Calculated properties

compound  symmetry  system  method  work function [eV]
BaMg3La2  P4/mmm  (110) surface, 11.3 Å film  DFT (r2SCAN)  2.80
Pd2B  Pnnm  (001)-oriented surface, 6.2 Å slab  DFT (r2SCAN)  4.90
TiAu2Zn2  Cmcm  (001)-oriented surface, 8.6 Å slab  DFT (r2SCAN)  4.49
NiAu2Sn4  C2/m  (110)-oriented surface, 7.7 Å slab  hybrid DFT (HSE06)  4.33
TiPt4  -  (001)-oriented film, ≈14-Å-thick layer with the outermost Pt substituted by Ni, indices in the ordered crystal's lattice basis  hybrid DFT (HSE06)  3.83
Ag3Te  P63/mmc  (0001)-oriented surface, 9.5 Å slab  HISS  4.17
In3Se2S2  C2/m  (110)-oriented surface, 7.4 Å slab  r2SCAN+rVV10  5.07
Sc2HfIn3  P4/mmm  (101)-oriented surface, 6.1 Å slab  r2SCAN+D3(BJ)-ATM  3.71
Ca3Zn2Si4  C2/m  (010)-oriented surface, 4.1 Å slab  r2SCAN+rVV10  3.75
La3Ag4Sn2Ge2  C2/m  (110)-oriented surface, 12.9 Å slab  r2SCAN+SOC  3.49
HfTi2Ga2  P4/mbm  (100)-oriented surface, 3.6 Å slab  r2SCAN+SOC  4.16
WTiSiC3  P3m1  (11-20) surface, 7.9 Å film  DFT (r2SCAN)  4.09
MgTiZn2  Fm-3m  (110)-oriented surface, 6.7 Å slab  DFT (r2SCAN)  4.45
ScInAl  -  (11-20)-oriented film, about 14 Å thick, with cadmium in place of the outermost aluminum  DFT-PBEsol  4.37
Ba2PtAl2  R-3m  (11-20)-oriented surface, 8.6 Å slab  hybrid DFT (HSE06)  2.58
Au3Cu  Pm-3m  (311) surface, 3.6 Å film  WC  4.62
YIr4Ga6  -  (001)-oriented film, ≈9-Å-thick layer with the outermost Ga substituted by Al, indices in the ordered crystal's lattice basis  vdW-DF2  4.33
Y4AgAl3  P4/mmm  (110)-oriented surface, 5.0 Å slab  r2SCAN+SOC  3.09
SrCa2Au  P4mm  (110)-oriented surface, 8.0 Å slab  DFT (r2SCAN)  2.69
SrMgAu2Ga2  P-3m1  (10-10)-oriented surface, 3.9 Å slab  hybrid DFT (HSE06)  3.72
TaMo  Pmmm  (110)-oriented surface, 11.7 Å slab  DFT-PBEsol  4.08
TaRh  Pmma  (100)-oriented surface, 13.6 Å slab  PBEsol+SOC  4.55
CaMgAuIn  C2/m  (110)-oriented surface, 12.4 Å slab  PBEsol+D3(BJ)  3.88
HfCrAl4  Pmma  (001)-oriented surface, 13.1 Å slab  HSE12  4.18